{"compound": "O2_Se in free-standing monolayer 1T-SnSe2", "method": "r²SCAN+rVV10", "remark": "not checked against measurements", "formation enthalpy of the neutral defect with respect to O2(g) and Se(s) [eV]": -2.45}
{"compound": "Cr on W's site beside O on Se's site in free-standing monolayer 2H-WSe2", "method": "r²SCAN+rVV10", "remark": "not checked against measurements", "formation energy when neutral (from bcc Cr, O2 gas, bcc W and solid Se) [eV]": -1.08}
{"compound": "substitutional Mo on the W site next to S vacancy in freestanding 2H-WS2 monolayer", "method": "rev-vdW-DF2", "remark": "not checked against measurements", "formation energy when neutral (from bcc Mo, bcc W and α-S) [eV]": 2.74}
{"compound": "yttrium adatom on a free-standing trigonal-prismatic (2H) MoSe2 monolayer", "method": "DFT-HSE06", "remark": "the same atoms are lower as another defect; not checked against measurements", "neutral defect formation energy (hcp yttrium reference) [eV]": 2.39}
{"compound": "an adatom of Bi on free-standing monolayer 1T-ZrS2", "method": "DFT-HSE06", "remark": "not checked against measurements", "E_f(q = 0), referenced to bulk Bi [eV]": 1.87}
{"compound": "Se adsorbed on free-standing monolayer 1T-ZrSe2", "method": "r²SCAN+rVV10", "remark": "depends on the cell's size; not checked against measurements", "E_f(q = 0), referenced to bulk Se [eV]": 0.77, "defect formation energy in the neutral charge state, Zr-rich limit [eV]": 3.01, "defect formation energy in the neutral charge state, Se-rich limit [eV]": 0.77}
{"compound": "As_Se point defect in suspended monolayer 1T-PtSe2", "method": "rev-vdW-DF2", "remark": "a lower bound, as the guest's own compounds aren't counted; not checked against measurements", "E_f(q = 0), Pt-rich, μ_As = μ(solid As) [eV]": 0.52, "E_f(q = 0), Se-rich, μ_As = μ(solid As) [eV]": 0.96}
{"compound": "free-standing InSe monolayer with Pb at the In site", "method": "rev-vdW-DF2", "remark": "a lower bound, as the guest's own compounds aren't counted; not checked against measurements", "neutral dopant formation energy in In-rich conditions with fcc Pb as the dopant reference [eV]": 1.19, "neutral dopant formation energy in Se-rich conditions with fcc Pb as the dopant reference [eV]": 0.30}
{"compound": "vacancy of N in free-standing monolayer h-BN", "method": "r²SCAN+rVV10", "remark": "not checked against measurements", "E_form (neutral, from N2 gas) [eV]": 7.95, "defect formation energy in the neutral charge state, B-rich limit [eV]": 5.26, "defect formation energy in the neutral charge state, N-rich limit [eV]": 7.95}
{"compound": "Br_S point defect in suspended monolayer 1T-PtS2", "method": "rev-vdW-DF2", "remark": "a lower bound, as the guest's own compounds aren't counted; not checked against measurements", "E_f(q = 0), Pt-rich, μ_Br = μ(solid Br) [eV]": 0.49, "E_f(q = 0), S-rich, μ_Br = μ(solid Br) [eV]": 0.98}
{"compound": "Ge on Mo's site in free-standing monolayer 2H-MoTe2", "method": "r²SCAN+rVV10", "remark": "not checked against measurements", "formation energy when neutral (from diamond-structure Ge and bcc Mo) [eV]": 3.19}
{"compound": "Te on Se's site in free-standing monolayer 1T-HfSe2", "method": "DFT-HSE06", "remark": "a lower bound, as the guest's own compounds aren't counted; not checked against measurements", "E_f(q = 0), Hf-rich, μ_Te = μ(solid Te) [eV]": -1.47, "E_f(q = 0), Se-rich, μ_Te = μ(solid Te) [eV]": 0.85}
{"compound": "substitutional Ni on the S site in freestanding 2H-MoS2 monolayer", "method": "DFT-HSE06", "remark": "a hybrid suits the metal reservoir poorly; a lower bound, as the guest's own compounds aren't counted; not checked against measurements", "neutral dopant formation energy in Mo-rich conditions with fcc Ni as the dopant reference [eV]": 1.74, "neutral dopant formation energy in S-rich conditions with fcc Ni as the dopant reference [eV]": 3.20}
{"compound": "a vacancy of Sb in free-standing monolayer antimonene (buckled honeycomb)", "method": "rev-vdW-DF2", "remark": "depends on the cell's size; not checked against measurements", "E_f(q = 0), referenced to bulk Sb [eV]": 1.43, "formation energy when neutral (with Sb from the monolayer itself) [eV]": 1.62}
{"compound": "substitutional O on the Te site in freestanding 2H-WTe2 monolayer", "method": "r²SCAN+rVV10", "remark": "not checked against measurements", "formation enthalpy of the neutral defect with respect to O2(g) and Te(s) [eV]": -2.11}
{"compound": "Ti_Hf point defect in suspended monolayer 1T-HfS2", "method": "DFT-HSE06", "remark": "a lower bound, as the guest's own compounds aren't counted; not checked against measurements", "E^f[D^0] at the Hf-rich limit, with hcp Ti as the Ti reservoir [eV]": 1.05, "E^f[D^0] at the S-rich limit, with hcp Ti as the Ti reservoir [eV]": -4.27}